DFT results

- AlB3N4 (Imm2), at 4 GPa: PBE+D3(BJ) lattice constant a 2.625 Å, lattice constant b 12.16 Å, lattice constant c 4.690 Å, density 2.562 g/cm³, mean distance to the nearest neighbour 1.493 Å, shortest distance from N to its first shell of neighbours 1.361 Å
- orthorhombic WRuIr$_{2}$O$_{8}$ (Pmmm): SevenNet-l3i5 (machine-learned potential) bulk modulus 236 GPa
- rhombohedral Mg$_{2}$TiGeO$_{6}$ (R3), ε$_{biax}$ = +1.2% in the (0001) plane: MACE-MPA-0+D3(BJ) (machine-learned potential) energy relative to the unstrained cell 3.635 meV/atom, mean in-plane stress, positive in tension 4.739 GPa
- MoSSe (P63mc): DFT (LDA) volume 18.1 Å³/atom
- hexagonal Mn$_{3}$Fe$_{3}$SnGe (P$\bar{6}$m2), 2.5 GPa: CHGNet 0.3.0 (machine-learned potential) volume 12.5 Å³/atom
- trigonal In$_{2}$AuSn (P3m1), using the In$_{2}$CuSn cell parameters: DFT-PBE (remark: doubtful) mean Fermi velocity 9.722 10⁵ m/s
- willemite-II Si3N4 (I-43d), +2% biaxial strain in the (001) plane: r²SCAN+rVV10 calculated band gap 4.49 eV; vs lab value: unstrained Si3N4 (amorphous): band gap = 5.0 eV (approximate value)
- chalcopyrite MgSiN2 (I-42d), +0.8% uniaxial strain along [001]: vdW-DF-cx (remark: doubtful: it includes the strain energy of another functional's geometry) energy relative to the unstrained cell 0.650 meV/atom